Hf2N3Y in P-3m1, trigonal / r2SCAN+rVV10 / elongation of the Wulff polyhedron: 1 / Wulff shape flatness: 1.006 / mean specific surface energy of the Wulff polyhedron: 1.89 J/m^2 / formation energy of a 5 nm nanoparticle: -1.823 eV/atom / sphericity of the Wulff shape: 0.85
O6Sc5 in C2/m, monoclinic / r2SCAN / elongation of the Wulff polyhedron: 1.05 / Wulff shape flatness: 1 / percentage area of the main crystallographic form in the equilibrium habit: 43 % / mean specific surface energy of the Wulff polyhedron: 1.238 J/m^2 / formation energy of a 5 nm nanoparticle: -3.308 eV/atom / sphericity of the Wulff shape: 0.91
B2BaSe6 in Cmce, orthorhombic / r2SCAN+rVV10 / elongation of the Wulff polyhedron: 1.23 / Wulff shape flatness: 2.392 / percentage area of the main crystallographic form in the equilibrium habit: 57 % / mean specific surface energy of the Wulff polyhedron: 0.28 J/m^2 / formation energy of a 5 nm nanoparticle: -0.627 eV/atom / sphericity of the Wulff shape: 0.76
BiCaO6SrY in P-1, triclinic / r2SCAN+rVV10 / elongation of the Wulff polyhedron: 1.04 / Wulff shape flatness: 1.05 / percentage area of the main crystallographic form in the equilibrium habit: 15 % / mean specific surface energy of the Wulff polyhedron: 1.36 J/m^2 / formation energy of a 5 nm nanoparticle: -2.574 eV/atom / sphericity of the Wulff shape: 0.93
CTeZr3 in Cmcm, orthorhombic / r2SCAN+rVV10 / elongation of the Wulff polyhedron: 1.19 / Wulff shape flatness: 1.41 / percentage area of the main crystallographic form in the equilibrium habit: 32 % / mean specific surface energy of the Wulff polyhedron: 1.57 J/m^2 / formation energy of a 5 nm nanoparticle: -0.687 eV/atom / sphericity of the Wulff shape: 0.90
ordered Hg0.5Zn0.5Se in I-42d, tetragonal / r2SCAN / elongation of the Wulff polyhedron: 1.03 / Wulff shape flatness: 1 / percentage area of the main crystallographic form in the equilibrium habit: 63 % / mean specific surface energy of the Wulff polyhedron: 0.297 J/m^2 / formation energy of a 5 nm nanoparticle: -0.484 eV/atom / sphericity of the Wulff shape: 0.92
Cu2SSe2Sn in Cmc21, orthorhombic / r2SCAN+rVV10 / elongation of the Wulff polyhedron: 1.01 / Wulff shape flatness: 1.227 / percentage area of the main crystallographic form in the equilibrium habit: 30 % / mean specific surface energy of the Wulff polyhedron: 0.44 J/m^2 / formation energy of a 5 nm nanoparticle: -0.261 eV/atom / sphericity of the Wulff shape: 0.89
ordered Ba0.5Sr0.5O2 in Cmmm, orthorhombic / r2SCAN+rVV10 / elongation of the Wulff polyhedron: 1.05 / Wulff shape flatness: 1.36 / percentage area of the main crystallographic form in the equilibrium habit: 41 % / mean specific surface energy of the Wulff polyhedron: 0.56 J/m^2 / formation energy of a 5 nm nanoparticle: -2.051 eV/atom / sphericity of the Wulff shape: 0.796